DFT results

Cr at the Σ5 symmetric tilt grain boundary on the (310) plane with [001] tilt axis in fcc Ir, 1 solute atom per 0.94 nm² by r2SCAN meta-GGA (remark: this method missed its lab check) → segregation energy from a substitutional site in bulk Ir (negative if bound) (most stable site) -0.10 eV
Co at the Ir(111)/Ti(0001) coincidence interface, solute coverage 1 atom per 1.02 nm², 16:13 coincidence cell, 13.9° rotation, Ti strained 2.7% and 2.7% by DFT (PBEsol) (remark: not checked against measurements; an idealized interface, with no sites tried inside the Ti; the interface's composition is only metastable; a lower structure may exist) → segregation energy from a substitutional site in bulk Ir (negative if bound) (most stable site) -0.15 eV
magnesium at the coincidence-lattice interface of iridium (111) with the aluminum-terminated (0001) face of α-phase Al₂O₃, on the most strongly compressed Ir site, 0.77 nm²/solute, 3:1 matched surface cells, rotated 30°, Al₂O₃ strained by -1.1%/-1.1% by r2SCAN meta-GGA (remark: not checked against measurements; an idealized interface, with no sites tried inside the Al2O3; the cell's two interfaces act on each other across the thin layer) → segregation energy from a substitutional site in bulk Ir (negative if bound) -0.56 eV
manganese segregated at the Ir(111)∥TiN(001) coincidence interface, on the most strongly compressed Ir site, 1.02 nm²/solute, 16:11 matched surface cells, rotated 4.3°, TiN strained by 3.6%/0.3% by r2SCAN meta-GGA (remark: not checked against measurements; an idealized interface, with no sites tried inside the TiN) → segregation energy from a substitutional site in bulk Ir (negative if bound) -0.13 eV
Ru at the coincidence interface of Ir(111) with β-Si3N4(0001), substituting on the most compressed Ir site, one solute atom per 1.60 nm², matched at 25:3 surface cells, rotated by 30°, Si3N4 strained by 3.2% and 3.2% by r2SCAN meta-GGA (remark: not checked against measurements; an idealized interface, with no sites tried inside the Si3N4) → segregation energy from a substitutional site in bulk Ir (negative if bound) 0.36 eV
Mn at the coincidence interface of Ir(111) with two sheets of graphene, substituting on the most compressed Ir site, one solute atom per 0.83 nm², matched at 13:16 surface cells, rotated by 13.9°, graphene strained by -0.5% and -0.5% by r2SCAN+rVV10 (remark: not checked against measurements; an idealized interface, with no sites tried inside the graphene) → segregation energy from a substitutional site in bulk Ir (negative if bound) -0.36 eV
S at the Ir(111)/TaN(0001) coincidence interface with N-terminated WC-type TaN, one solute atom per 1.02 nm², with TaN strained 2.7% and 2.7% to fit a 16:13 surface-cell match at 13.9° rotation by RPBE (remark: not checked against measurements; an idealized interface, with no sites tried inside the TaN) → segregation energy from a substitutional site in bulk Ir (negative if bound) (most stable site) -2.28 eV